crystal & symmetry & system & functional & remark & result \\
\hline
TaV3Mo4 & Pmmm & - & PBEsol & - & bulk modulus 243 GPa \\
Sr2RuAlO6 & Fm-3m & +1.5% biaxial strain in the (001) plane & HSE06 & not the ground state & density 5.751 g/cm³; mean distance to the nearest neighbour 2.077 Å; shortest distance from Al to its first shell of neighbours 1.874 Å; longest distance from Al to its first shell of neighbours 1.947 Å; strain normal to the (001) plane -1.100 % \\
FePt3B2 & Fmm2 & - & r2SCAN-L & doubtful: it includes the strain energy of another functional's geometry & energy of formation 0.06 eV per atom \\
Cs3RbNa2Sb2 & P3m1 & - & HSE06 & - & theoretical band gap 0.94 eV \\